## Zn<sub>3</sub>Se<sub>2</sub>S (I-4m2)
r2SCAN meta-GGA results
second-order elastic constant C<sub>44</sub>: 44.69 GPa
polycrystalline Poisson's ratio ν (Hill average): 0.300
polycrystalline longitudinal sound velocity: 4.783 km s⁻¹
v<sub>t</sub> (polycrystal): 2.554 km s⁻¹
θ<sub>D</sub> from elastic constants: 305.7 K

## Mg3Au2Ag2 (C2/m), Zn substituting for Mg (next to 2 Ag, 6 Au and 6 Mg), 1 in 12
DFT-LDA results
density of states within about 0.4 eV of the Fermi energy: 0.264 states/eV per atom

## TaNb<sub>2</sub>WS<sub>8</sub> (Pmm2)
r2SCAN+D3(BJ) results
volume per atom: 19.1 Å^3/atom

## ScBr<sub>3</sub> (R-3), sheet, 3-layer
r2SCAN+D3(BJ) results
E<sub>vac</sub> − E<sub>VBM</sub>: 7.58 eV

## Mg2Ir3Sb (P-3m1), (10-10) surface, 15.3 Å film
r2SCAN meta-GGA results
average nearest-neighbour interatomic distance: 2.614 Å
slab thickness between the outermost nuclei: 14.25 Å
minimum distance between any two atoms: 2.482 Å

## Hf<sub>4</sub>FeGa (P4/mcc), (110)-oriented surface, slab thickness = 9.0 Å
r2SCAN meta-GGA results
surface energy: 1.75 J/m²

## Pt2Al (I4/mmm), neutral O interstitial, 27-atom cell
DFT (PBEsol) results
density of states within about 0.4 eV of the Fermi energy: 0.350 states/eV per atom

## Ti<sub>5</sub>NbRu<sub>6</sub> (Immm)
r2SCAN meta-GGA results
a: 4.360 Å
b-axis length: 6.165 Å
cell parameter along the c axis: 13.07 Å
mass density: 8.870 g/cm^3
average nearest-neighbour interatomic distance: 2.652 Å
minimum distance between any two atoms: 2.641 Å

## CaYSeS (R3m), (11-20) surface, 9.9 Å film
HSE06 hybrid DFT results
density of states within about 0.2 eV of the Fermi energy: 0.449 states/eV per atom

## YGaF<sub>6</sub> (Fm-3m)
mBEEF results
electron effective mass: 0.62 m₀

## K<sub>2</sub>CuVS<sub>4</sub> (Fddd)
SevenNet-l3i5 (machine-learned potential) results
heat of formation: -1.04 eV atom⁻¹

## ordered Ga<sub>0.5</sub>Al<sub>0.5</sub>Sb (I-42d)
r2SCAN meta-GGA results
electron effective mass: 0.16 m₀

## ordered VSnS<sub>2.5</sub>Se<sub>1.5</sub> (Pm)
PBEsol+DMFT results
largest paramagnetic-state d-shell local moment at long times: 0.958 Bohr magnetons
max. instantaneous d moment: 1.949 Bohr magnetons

## LiSnBr<sub>3</sub> (Cmc2<sub>1</sub>), sheet, 1L
HSE12 results
computed E<sub>g</sub>: 3.85 eV

## Mg<sub>2</sub>ZnO<sub>3</sub> (Cmc2<sub>1</sub>), (100)-oriented surface, slab thickness = 4.9 Å
r2SCAN meta-GGA results
electron affinity: 2.55 eV

## ordered Cd<sub>0.25</sub>Zn<sub>0.75</sub>S<sub>0.5</sub>Se<sub>0.5</sub> (P-4m2), neutral zinc vacancy defect (next to 4 Se), 32-atom host supercell, chemical potentials taken from the elemental phases
PBEsol+D3 results
remark: doubtful: it includes the strain energy of another functional's geometry
E<sub>f</sub>: 3.32 eV

## Y<sub>3</sub>As<sub>2</sub>Bi (P-3m1), (10-10)-oriented surface, slab thickness = 14.3 Å
SevenNet-0 (machine-learned potential) results
surface energy: 1.30 J/m²

## Cu<sub>3</sub>AlTe<sub>4</sub> (I-42m), neutral aluminum vacancy defect, cell size N<sub>atoms</sub> = 32
DFT (PBEsol) results
density of states within about 0.4 eV of the Fermi energy: 0.631 states/eV per atom

## Ti4Mo (P21/m), (001) surface, 8.0 Å film
DFT (PBEsol) results
computed E<sub>g</sub>: 0.00 eV

## RbScTe<sub>2</sub> (P6<sub>3</sub>/mmc)
r2SCAN+D3(BJ) results
heat of formation: -1.49 eV atom⁻¹

## Ti<sub>3</sub>Ru<sub>3</sub>Ni<sub>2</sub>Al<sub>2</sub> (Amm2), (010)-oriented surface, slab thickness = 6.2 Å
PET-OMat-S (machine-learned potential) results
surface energy: 2.09 J/m²

## Ni<sub>2</sub>AuIn (I-4m2), (100)-oriented surface, slab thickness = 5.7 Å
r2SCAN meta-GGA results
surface energy: 1.52 J/m²

## TiP2O6F2 (P-3m1), sheet, 1 layer
mTASK results
E<sub>vac</sub> − E<sub>VBM</sub>: 8.09 eV

## LiCa<sub>2</sub>ReO<sub>6</sub> (C2/m), neutral rhenium-on-lithium antisite defect, cell size N<sub>atoms</sub> = 40
PBE0-1/3 results
computed largest spacing between adjacent energy levels near the Fermi level: 2.460 eV
computed occupied-unoccupied gap: 0.706 eV

## LiTl<sub>2</sub>TiCl<sub>6</sub> (R-3)
PBEsol+DMFT results
largest paramagnetic-state d-shell local moment at long times: 0.991 Bohr magnetons
max. instantaneous d moment: 1.382 Bohr magnetons

## Rb3TaSe2Po2 (Fmm2), (110) surface, 12.7 Å film
SCAN+rVV10 results
electron affinity: 3.20 eV

## TiFeSi (P-62m)
DFT (PBEsol) results
density of states within about 0.4 eV of the Fermi energy: 0.661 states/eV per atom
spin polarisation near the Fermi level: 33.10 %
largest on-site spin moment: 0.871 Bohr magnetons

## Ag<sub>8</sub>CuIn<sub>3</sub> (P3m1), neutral silver vacancy defect (site 6 of 8), 48-atom host supercell, chemical potentials taken from the elemental phases
SG4 results
remark: doubtful: it includes the strain energy of another functional's geometry
E<sub>f</sub>: 0.94 eV

## ordered Ta<sub>0.5</sub>Nb<sub>0.5</sub>N (P3m1), oxygen on the nitrogen site (site 3 of 8), 12.5% O substitution
DFT-LDA results
density of states within about 0.4 eV of the Fermi energy: 0.286 states/eV per atom

## Hf₂AuN (#194), substitutional antimony impurity at the gold site, 1 out of 8
MS1 results
remark: doubtful: it includes the strain energy of another functional's geometry
substitution energy: 0.11 eV

## BiAsSe3, neutral Se vacancy (next to 3 As) in a sheet, 45-atom cell, from the pure elements
MACE-MPA-0 (machine-learned potential) results
E<sub>f</sub>: 0.57 eV

## MgAg2Cu (Fm-3m), (110) surface, 4.4 Å film
SOGGA results
remark: doubtful: it includes the strain energy of another functional's geometry
surface energy: 1.16 J/m²